We ran r2SCAN on ZrPd<sub>2</sub>Au in #139 (species: H2O) and found that its negative of the reaction energy for H<sub>2</sub>O uptake is 2.07 eV per molecule and its gravimetric H<sub>2</sub>O uptake in the first step is 1.2 %.